Compound	System	Method	Remark	Result
Si(100)-(2×1), with one F on each dimer atom	etch step Cl2(g) → Cl (on a further Si) + Cl (on a further Si), with the surface's Si-Si parted (the first reaction of Cl2 near the Si-Si back bond of (*Si)SiF3; once the site has reacted with 2 F2), 1.18 nm² cell	transition-state theory on r²SCAN+rVV10	this method missed its lab check on barriers; a lower path may exist; another bond may react more easily	common logarithm of the rate in s⁻¹ per empty site for crossing the barrier from the gas at 1 Torr and 25 °C -2.2; common logarithm of the rate in s⁻¹ per empty site for crossing the barrier from the gas at 1 Torr and 250 °C -0.2; common logarithm of the rate in s⁻¹ per empty site for crossing the barrier from the gas at 1 Torr and 600 °C 1.0; log10(k/s⁻¹) for barrier crossing from the adsorbed state at 25 °C 3.7; log10(k/s⁻¹) for barrier crossing from the adsorbed state at 250 °C 7.1; log10(k/s⁻¹) for barrier crossing from the adsorbed state at 600 °C 8.9
alpha-cristobalite SiO₂ (101) surface, single silanol coverage 4.9 /nm²	reaction O-SiMe2(NMe2)* + NH2 → O-SiMe2(NMeCH2)* + NH3 (hydrogen abstraction by a radical; following O-H* + SiMe2(NMe2)2 → O-SiMe2(NMe2)* + HNMe2; the grafted Si is bonded to one O of the surface), surface cell area 1.63 nm²	transition-state theory on ωB97M-V//r²SCAN+rVV10	not checked against measurements; depends on whether the radical takes a hydrogen bond	lg(r/s⁻¹) per free surface site, gas → TS, 1 Torr, 100 °C 0.5; lg(r/s⁻¹) per free surface site, gas → TS, 1 Torr, 200 °C 1.1; lg(r/s⁻¹) per free surface site, gas → TS, 1 Torr, 300 °C 1.5; lg(r/s⁻¹) per free surface site, gas → TS, 1 Torr, 400 °C 1.8
otherwise H-passivated Si(001)-2×1 surface	reaction SiCl4(g) → SiCl3* + Cl* (dissociative adsorption) at the two atoms of one dimer (bare Ge and bare Ge), surface cell area 2.36 nm²	transition-state theory on HSE06-D3(BJ)//r²SCAN+rVV10 with a ωB97M-V cluster correction	r2SCAN+rVV10 missed its lab check on barriers	lg(r/s⁻¹) per free surface site, gas → TS, 1 Torr, 400 °C 0.5; lg(r/s⁻¹) per free surface site, gas → TS, 1 Torr, 600 °C 0.8; lg(r/s⁻¹) per free surface site, gas → TS, 1 Torr, 800 °C 1.0; lg(r/s⁻¹) per free surface site, gas → TS, 1 Torr, 1000 °C 1.2; log10(k/s⁻¹) from the adsorbed state at 400 °C 7.4; log10(k/s⁻¹) from the adsorbed state at 600 °C 8.4